DFT results

The (001) facet of orthorhombic K-Cd-Pb compound K2CdPb [Cmcm] (half a layer of Cd termination above K2Pb, from the bulk band edges) was studied in DFT-r2SCAN, where its VBM depth below vacuum equals 3.03 eV.
The (010) surface of TbRhO3 [Pnma] (ending in half a plane of Rh over O, from the bulk band edges) was studied in DFT-r2SCAN (remark: 4f levels left out), where its VBM depth below vacuum equals 6.00 eV.
Within DFT-HSE06, the (100) facet of orthorhombic MgCl2·H2O [Pnma] (Cl termination above H, from the bulk band edges) is found to have a VBM depth below vacuum of 8.52 eV.
Within r²SCAN+rVV10, the (010) facet of orthorhombic Rb2SiAs2 [Ibam] (Rb termination above As, from the bulk band edges) is found to have a VBM depth below vacuum of 2.37 eV.
Within DFT-HSE06, the (010) facet of orthorhombic zinc scandium indium selenide (ZnScInSe3) [Cmcm] (half a layer of In termination above 2 Se, from the bulk band edges) is found to have a VBM depth below vacuum of 4.54 eV.
Within DFT-r2SCAN, the (011) surface of InOF [Fddd] (ending in half a plane of F over O, from the bulk band edges) is found to have a VBM depth below vacuum of 7.19 eV.
The (110) facet of huanzalaite (MgWO4) (2 O termination above MgW, from the bulk band edges) was studied in DFT-r2SCAN, where its VBM depth below vacuum equals 7.68 eV.
The (210) facet of luzonite-type In0.75Ga0.25As [P-43m] (As termination above InGa, from the bulk band edges) was studied in r²SCAN+rVV10, where its VBM depth below vacuum equals 4.89 eV.
Within DFT-r2SCAN, the (110) surface of CsSrF3 [Pm-3m] (ending in half a plane of F over CsSrF, from the bulk band edges) is found to have a VBM depth below vacuum of 7.88 eV.
Within DFT-HSE06, the (100) surface of Mn3Sb4(N2H4)2(OH)2S8 [P-1] (ending in SbH2S over H, from the bulk band edges) is found to have a VBM depth below vacuum of 5.22 eV.
The (001) facet of monoclinic ordered GeSe0.25S0.75 [Pm] (S termination above Ge, Ge, S and S, from the bulk band edges) was studied in r²SCAN+rVV10, where its VBM depth below vacuum equals 5.11 eV.
The (001) facet of triclinic Sm(NH2SO3)3·H2O [P-1] (O (out of SO) termination above half a layer of O, H, S (out of SO) and N2HO, from the bulk band edges) was studied in DFT-HSE06 (remark: 4f levels left out), where its VBM depth below vacuum equals 9.48 eV.